| Compound | System | Theory | Remark | Binding energy (positive if they attract) (S_O(+4) + H_i(+1) → S_O–H_i(+5)) [eV] |
|---|---|---|---|---|
| monoclinic HfO2 | S–H complex (S_O–H_i) | hybrid DFT (HSE06) | S_O–H_i(+5) may not be converged; a level of S_O–H_i may be missing | -0.53 |